Simulation summary

We ran PBEsol on MnMo intermetallic [Pm-3m] and found that its density of states within about 0.2 eV of the Fermi level is 1.407 states/eV per atom and its mean Fermi velocity is 3.515 10⁵ m/s.
We ran optB88-vdW on InSbS4 [Cmmm] (at 8 GPa) (remark: doubtful) and found that its density of states within about 0.2 eV of the Fermi level is 0.144 states/eV per atom.
We ran RPBE on silver copper antimonide (Ag3Cu3Sb2) [Pmm2] and found that its density of states within about 0.2 eV of the Fermi level is 0.268 states/eV per atom.
We ran PBE on CoAg2Al intermetallic [R-3m] and found that its density of states within about 0.2 eV of the Fermi level is 0.664 states/eV per atom, its mean Fermi velocity is 3.933 10⁵ m/s, its spin polarisation near the Fermi level is -52.64 % and its largest spin moment on one atom is 1.869 μB.
When Ti2CoCu intermetallic [P4/mmm] (+2.25% shear strain between [100] and [001]) is calculated with PBEsol, the density of states within about 0.2 eV of the Fermi level is 1.268 states/eV per atom, the spin polarisation near the Fermi level is 0.09 %, the energy relative to the unstrained cell is 0.880 meV/atom and the shear stress is 0.954 GPa.
We ran r2SCAN on NiZn3 [Pm-3m] and found that its density of states within about 0.2 eV of the Fermi level is 0.340 states/eV per atom and its mean Fermi velocity is 9.562 10⁵ m/s.
We ran PBE on hafnium titanium niobium nitride (HfTiNbN3) [P3m1] (-2.4% biaxial strain in the (0001) plane, other dimensions held) and found that its density of states within about 0.2 eV of the Fermi level is 0.393 states/eV per atom, its energy relative to the unstrained cell is 25.82 meV/atom and its mean in-plane stress, positive in tension is -16.52 GPa.
When ScY intermetallic [P-6m2] is calculated with PBE, the density of states within about 0.2 eV of the Fermi level is 1.855 states/eV per atom and the mean Fermi velocity is 2.633 10⁵ m/s.
We ran PBEsol on SrTiNi2Zn intermetallic [Amm2] and found that its density of states within about 0.2 eV of the Fermi level is 0.823 states/eV per atom.
When Si3C2Ge [Imm2] is calculated with r2SCAN+rVV10, the density of states within about 0.2 eV of the Fermi level is 0.124 states/eV per atom.
When MgCd [P3m1] (+4.5% biaxial strain in the (0001) plane, other dimensions held) is calculated with PBE+SOC (remark: doubtful: the k-mesh, or the interpolation on it, may be too coarse), the density of states within about 0.2 eV of the Fermi level is 0.436 states/eV per atom.
We ran PBEsol on δ′-niobium(III) nitride [P63/mmc] (+0.8% biaxial strain in the (0001) plane) and found that its density of states within about 0.2 eV of the Fermi level is 0.213 states/eV per atom, its mean Fermi velocity is 4.768 10⁵ m/s, its energy relative to the unstrained cell is 3.019 meV/atom and its mean in-plane stress, positive in tension is 5.813 GPa.
We ran LDA on PbTiN2 [R-3m] and found that its density of states within about 0.2 eV of the Fermi level is 0.136 states/eV per atom.
We ran r2SCAN on B20 nickel monosilicide (+4.5% uniaxial strain along [110]) and found that its density of states within about 0.2 eV of the Fermi level is 0.288 states/eV per atom.
We ran TPSS on Ru3Pt intermetallic [P-6m2] and found that its density of states within about 0.2 eV of the Fermi level is 1.045 states/eV per atom.
We ran PBEsol on titanium(III) oxyfluoride (TiOF) [R-3m] and found that its density of states within about 0.2 eV of the Fermi level is 0.711 states/eV per atom, its spin polarisation near the Fermi level is 97.44 % and its largest spin moment on one atom is 0.714 μB.
When CdAgZn2 intermetallic [Fm-3m] is calculated with LDA, the density of states within about 0.2 eV of the Fermi level is 0.189 states/eV per atom and the mean Fermi velocity is 15.14 10⁵ m/s.
We ran PBEsol on MoAg intermetallic [Cmmm] (-0.8% biaxial strain in the (001) plane) and found that its density of states within about 0.2 eV of the Fermi level is 0.670 states/eV per atom, its mean Fermi velocity is 5.632 10⁵ m/s, its energy relative to the unstrained cell is 2.521 meV/atom and its mean in-plane stress, positive in tension is -3.127 GPa.
When Ti2CuAl intermetallic [P4/mmm] is calculated with r2SCAN, the density of states within about 0.2 eV of the Fermi level is 0.931 states/eV per atom.
We ran r2SCAN on Sn2GeSi2 [Imm2] (+1.2% uniaxial strain along [100]) and found that its density of states within about 0.2 eV of the Fermi level is 0.034 states/eV per atom, its energy relative to the unstrained cell is 1.217 meV/atom and its uniaxial stress, positive in tension is 1.250 GPa.
When a 2D sheet of vanadium tin sulfide (VSn3S8) (+3% biaxial strain in its plane) is calculated with RPBE (remark: doubtful: the cells may be in different spin or electronic states, so their differences needn't come from the stated change), the density of states within about 0.2 eV of the Fermi level is 0.343 states/eV per atom, the spin polarisation near the Fermi level is 95.85 % and the largest spin moment on one atom is 0.881 μB.
We ran r2SCAN on copper zinc lead sulfide (Cu2ZnPbS4) [I-4] (remark: doubtful) and found that its density of states within about 0.2 eV of the Fermi level is 0.216 states/eV per atom.
We ran PBEsol on IrNiGeSi [P4mm] and found that its density of states within about 0.2 eV of the Fermi level is 0.393 states/eV per atom and its mean Fermi velocity is 4.760 10⁵ m/s.
When In2NAs [P3m1] (+0.5% biaxial strain in the (0001) plane) is calculated with r2SCAN, the density of states within about 0.2 eV of the Fermi level is 0.163 states/eV per atom.